Q: What does r²SCAN+rVV10 give for Na4Y3PaSe8 (R-3m, No. 166)?
A: The DOS at E_F with SOC is 0.42 per eV per atom.

Task: estimate the r2SCAN meta-GGA result for GdPt2InSi (P4/nmm, No. 129).
Answer: DOS at E_F with SOC 0.56 per eV per atom

Task: estimate the r2SCAN meta-GGA result for Sc6Co2Bi (Immm, No. 71).
Answer: DOS at E_F with SOC 0.63 per eV per atom

Task: estimate the r2SCAN meta-GGA result for Y6IrSi2 (P-62m, No. 189).
Answer: DOS at E_F with SOC 0.57 per eV per atom and E_coh (SOC) 5.13 eV/atom

Task: estimate the r2SCAN meta-GGA result for Ca2ZnPtO6 (P21/c, No. 14).
Answer: DOS at E_F with SOC 0.34 per eV per atom and E_coh (SOC) 4.62 eV/atom

Task: estimate the r2SCAN meta-GGA result for Dy2OsB6 (Pbam, No. 55).
Answer: DOS at E_F with SOC 0.07 per eV per atom

Task: estimate the r2SCAN meta-GGA result for CaSc5Pt6 (Cmmm, No. 65).
Answer: DOS at E_F with SOC 0.52 per eV per atom and E_coh (SOC) 5.63 eV/atom

Task: estimate the r2SCAN meta-GGA result for Ca3AgAu2In3 (P-62m).
Answer: DOS at E_F with SOC 0.47 per eV per atom

Task: estimate the r2SCAN meta-GGA result for Y2Pt4Al3 (Cmce, No. 64).
Answer: DOS at E_F with SOC 0.47 per eV per atom and E_coh (SOC) 5.63 eV/atom

Q: What does r2SCAN meta-GGA give for Sr2Ir3Sn5 (Ibam, No. 72)?
A: The DOS at E_F with SOC is 0.43 per eV per atom.

Q: What does r2SCAN meta-GGA give for EuAuIn (Pnma)?
A: The DOS at E_F with SOC is 0.88 per eV per atom.

Task: estimate the r2SCAN meta-GGA result for Y5MgAu6 (Immm, No. 71).
Answer: DOS at E_F with SOC 0.57 per eV per atom